Computed values

hybrid DFT (HSE06) run on ZnPt2Y3 [P4/mmm] finished: density of states within about 0.2 eV of the Fermi level = 0.497 states/eV per atom
optPBE-vdW run on AlMn2Ge [I4mm], uniaxially strained by -1% along [110] (remark: doubtful: the average over energy may be far from the value at the Fermi level itself, and can even change the other way) finished: density of states within about 0.2 eV of the Fermi level = 0.684 states/eV per atom
hybrid DFT (HSE06) run on Mo2WTaAs4 [Pmm2], keeping the TaWMo2P4 lattice finished: density of states within about 0.2 eV of the Fermi level = 0.343 states/eV per atom
DFT-LDA run on AgCuTa [P4/nmm] finished: density of states within about 0.2 eV of the Fermi level = 0.447 states/eV per atom
DFT (r2SCAN) run on NiVSrAs2 [I-4m2] finished: density of states within about 0.2 eV of the Fermi level = 0.425 states/eV per atom, spin polarisation near the Fermi level = 36.28 %, shear modulus (Hill average) = 31.99 GPa, Young's modulus (Hill average) = 83.29 GPa, elastic constant C11 = 139.0 GPa, elastic constant C12 = 39.21 GPa
AM05 run on IrCa3C4 [C2/m] finished: density of states within about 0.2 eV of the Fermi level = 0.239 states/eV per atom
DFT-LDA run on CuPtCo [P4/nmm] finished: density of states within about 0.2 eV of the Fermi level = 0.784 states/eV per atom, spin polarisation near the Fermi level = -45.45 %, largest spin moment on one atom = 1.754 μB
hybrid DFT (HSE06) run on CaCu2Sn [P4/mmm] finished: density of states within about 0.2 eV of the Fermi level = 0.345 states/eV per atom, mean Fermi velocity = 9.094 10⁵ m/s, shear modulus (Hill average) = 28.88 GPa, Young's modulus (Hill average) = 74.22 GPa, elastic constant C11 = 101.9 GPa, elastic constant C12 = 36.30 GPa